Calculated properties

Crystal & Space group & Functional & Remark & Result \\
\hline
Pt3TeS4Se & R3 & rVV10 & - & second-order elastic constant C33 35.75 GPa; second-order elastic constant C44 27.16 GPa; ν_H 0.241 \\
ScInAl2N4 & C2/m & r2SCAN & - & m_e* 0.61 m_e \\
KCuCdS2 & #67 & PBEsol & doubtful & reciprocal of the direction-averaged inverse hole effective mass 1.127 m_e \\
HfRhPtAu & Pmmm & optB86b-vdW & - & electronic density of states near the Fermi level (within about 0.2 eV) 0.100 states/eV per atom \\
CdPb2Zn2Se5 & #160 & HSE06 & - & calculated energy band gap 1.5 eV \\
ZnPdNiIn & F-43m & HSE06 & - & electronic density of states near the Fermi level (within about 0.2 eV) 0.340 states/eV per atom; avg. Fermi velocity v_F 10.27 10⁵ m/s; G_Hill 22.08 GPa; VRH Young's modulus 62.88 GPa; second-order elastic constant C11 141.7 GPa; second-order elastic constant C12 135.2 GPa \\
Pd2In & #227 & r2SCAN & - & electronic density of states near the Fermi level (within about 0.2 eV) 0.692 states/eV per atom \\
La2NiGa3 & #25 & HSE06 & - & calculated energy band gap 0.0 eV \\